fluorinated monoclinic HfO₂(1̄11) surface at a F coverage of 18.3 nm⁻², ligand transfer F* + BCl3 → Cl* + BFCl2, which hands Cl to a top Hf atom (originally bonded to 5 F and 3 O), surface unit cell of 1.31 nm² by RPBE//r2SCAN+rVV10 (remark: r2SCAN+rVV10 missed its lab check on barriers; a lower path may exist; a surface atom is also pulled from its site; the starting site has a lower form; the surface is metastable, as it has a lower form) → activation barrier (from the adsorbed state) 0.50 eV, transition-state energy (relative to the separated reactants) 0.84 eV, reverse barrier (from the adsorbed products) 1.13 eV
fluorinated α-Al2O3(0001), with 15.3 F per nm², ligand transfer F* + Si(CH3)4 → CH3* + SiF(CH3)3, which hands CH3 to a top Al atom (originally bonded to 3 O and 3 F), 1.37 nm² cell by RPBE//r2SCAN+rVV10 (remark: r2SCAN+rVV10 missed its lab check on barriers; a surface atom is also pulled from its site) → activation barrier (from the adsorbed state) 3.14 eV, transition-state energy (relative to the separated reactants) 3.30 eV, reverse barrier (from the adsorbed products) 1.60 eV, overall barrier (largest rise from any state to a later one, desorption included) 3.30 eV
bare Ru(0001), reaction TiBr4 → TiBr3* + Br*, 1.01 nm² cell by RPBE//r2SCAN+rVV10 (remark: r2SCAN+rVV10 missed its lab check on barriers; a higher saddle may lie on the way; other bonds change too; the adsorbed molecule has a nearly broken bond) → activation barrier (from the adsorbed state) 0.01 eV
otherwise H-terminated Si(001)-(2×1), reaction Si3H8(g) → SiH(SiH3)2* + H* (dissociative adsorption) at the two atoms of one dimer (bare Si and bare Si), surface cell area 2.36 nm² by HSE06-D3(BJ)//r2SCAN+rVV10 with a CCSD(T) cluster correction (remark: r2SCAN+rVV10 missed its lab check on barriers) → activation barrier (from the adsorbed state) 0.36 eV, transition-state energy (relative to the separated reactants) -0.28 eV, reverse barrier 2.50 eV, overall barrier (largest rise from any state to a later one) 0.36 eV
a-SiO₂ with 4.1 F atoms/nm², etch step (*O)2SiF2 + HF(g) → (*O)SiF3 + *OH (HF breaking the Si-O back bond), central Si with r(Si–F) = 1.56, 1.58 Å and r(Si–O) = 1.60, 1.61 Å before reaction, scissile bond 1.61 Å, A_cell = 1.45 nm² by HSE06-D3(BJ)//r2SCAN+rVV10 with a CCSD(T) cluster correction (remark: r2SCAN+rVV10 missed its lab check on barriers; one patch of a glass that a learned potential made; one site of one small amorphous model; the surface is metastable, as it has a lower form) → activation barrier (from the adsorbed state) 1.18 eV, transition-state energy (relative to the separated reactants) 0.97 eV, reverse barrier 1.28 eV, overall barrier (largest rise from any state to a later one) 1.18 eV
bare Mo(110) surface, reaction F* + BF2* → BF3 (ligand's removal by a reducing agent's fragment; following BF3 → BF2* + F*; the grafted B is bonded to two Mo of the surface), surface cell area 1.12 nm² by rev-vdW-DF2//r2SCAN+rVV10 (remark: not checked against measurements) → activation barrier 0.32 eV, reverse barrier (from the adsorbed products) 0.37 eV
H-covered Si₀.₅Ge₀.₅(001)-2×1, reaction H* + H* → H2(g) (recombinative desorption) at the two atoms of one dimer (Si-H and Si-H), surface cell area 2.46 nm² by r2SCAN+rVV10 (remark: this method missed its lab check on barriers; one random arrangement of the alloy) → activation barrier 2.66 eV, reverse barrier (from the adsorbed products) 0.54 eV
β-Si₃N₄(0001) terminated with 6.0 NH₂ and 6.0 NH groups per nm², reaction N-H* + Ta(NtBu)(NEt2)3 → N-Ta(NtBu)(NEt2)2* + HNEt2 (first ligand exchange), surface cell area 1.50 nm² by rev-vdW-DF2//r2SCAN+rVV10 (remark: r2SCAN+rVV10 missed its lab check on barriers) → activation barrier (from the adsorbed state) 1.45 eV, transition-state energy (relative to the separated reactants) 0.63 eV, reverse barrier (from the adsorbed products) 0.50 eV
Ge(100)-(2×1), with one H on each dimer atom, reaction Ge-H* + SiH2Cl2 → Ge-SiH2Cl* + HCl, 1.28 nm² cell by optB88-vdW//r2SCAN+rVV10 (remark: r2SCAN+rVV10 missed its lab check on barriers) → activation barrier (from the adsorbed state) 1.56 eV, transition-state energy (relative to the separated reactants) 1.19 eV
hydroxylated bixbyite In₂O₃(111) with 3.4×10¹⁴ cm⁻² bridging OH groups, reaction OH* + MeSO3H → O3SMe* + H2O (surface group's replacement), surface cell area 1.78 nm² by r2SCAN+rVV10 (remark: not checked against measurements; a barrierless path may exist; a higher saddle may lie on the way; a lower path may exist; the product isn't quite the equation's; the saddle covers only a later part of the step) → activation barrier (from the start of the path) 0.13 eV, transition-state energy (relative to the separated reactants) -2.23 eV, reverse barrier (from the adsorbed products) 0.35 eV, overall barrier (largest rise from any state to a later one, desorption included) 1.05 eV
clean Si(001)-2×1, strained by −1.5% in its plane, reaction As (second layer) + Si (top layer) → As (top layer) + Si (second layer) (direct exchange between the top two layers; the two bonded atoms swap places directly, with no adatom or vacancy to help), 2.29 nm² cell by HSE06-D3(BJ)//r2SCAN+rVV10 (remark: not checked against measurements; its electronic state is in doubt) → activation barrier 1.35 eV, reverse barrier 2.33 eV
bare Cu(111) surface, reaction C5H7O2* + NH3 → Hacac + NH2* at a full inhibitor layer of acetylacetone (enol) (bound by Hacac → C5H7O2* + ½ H2; 2.7 per nm²), 1.48 nm² surface unit cell by optB88-vdW//r2SCAN+rVV10 (remark: r2SCAN+rVV10 missed its lab check on layers' densities and losses; includes a rearrangement of the surface; other bonds change too) → activation barrier (from the adsorbed state) 0.90 eV